Simulation summary

With r2SCAN+rVV10, we obtain for Ru2SiGe [P-3m1] (remark: doubtful: it includes the strain energy of another functional's geometry) an E$_f$ of -0.43 eV atom⁻¹.

Calculations on cubic NbFe$_2$Si [Fm$\bar{3}$m, no. 225] with SevenNet-0 (machine-learned potential) yield an E$_f$ of -0.46 eV atom⁻¹.

Calculations on orthorhombic In$_3$SiSn$_4$ [Cmmm, no. 65] with PET-OMAD-S (machine-learned potential) (remark: doubtful) yield an E$_f$ of 0.08 eV atom⁻¹.

Calculations on orthorhombic MgHg$_2$Be$_2$Te$_5$ [Imm2, no. 44] with SevenNet-0+D3(BJ) (machine-learned potential) yield an E$_f$ of -0.29 eV atom⁻¹.

With optPBE-vdW, we obtain for HfMoSi [P-62m] an E$_f$ of -0.57 eV atom⁻¹.

With PBEsol, we obtain for tetragonal MoRh$_2$Ga [I4/mmm, no. 139] an E$_f$ of -0.33 eV atom⁻¹.

Calculations on ilmenite-type lithium metaniobate [R$\bar{3}$, no. 148] with vdW-DF-C09 yield an E$_f$ of -2.77 eV atom⁻¹. As measured, LiNbO3 (hexagonal, R3c) has a formation enthalpy of -1365.2 kJ/mol (298 K).

With BEEF-vdW, we obtain for monoclinic WInOBr$_4$ [C2/m, no. 12] (remark: doubtful: it includes the strain energy of another functional's geometry) an E$_f$ of -1.01 eV atom⁻¹.